* magnesium on the indium site near the interface of a-Al₂O₃ on a-In₃GaZn₂O₈, 2.4 Å deep in a-In₃GaZn₂O₈, measured from interface 1: TASK (remark: one site in one model; shallow levels aren't counted; includes a wider rearrangement of the stack) stable defect charge at EF − EV = 0, with EV that of a-In₃GaZn₂O₈ 1 e, stable defect charge for the Fermi level at the bottom of the conduction band of amorphous In₃GaZn₂O₈ -1 e
* near-interface oxygen vacancy in a-HfO₂/a-In₃GaZn₂O₈, interface 1, depth 0.4 Å into a-HfO₂, CN(Hf) = 2, CN(In) = 1, CN(Zn) = 1: HISS (remark: one site in one model; shallow levels aren't counted; includes a wider rearrangement of the stack; a lower structure may be missing) stable defect charge at EF − EV = 0, with EV that of a-In₃GaZn₂O₈ 2 e, stable defect charge for the Fermi level at the bottom of the conduction band of amorphous In₃GaZn₂O₈ 0.00 e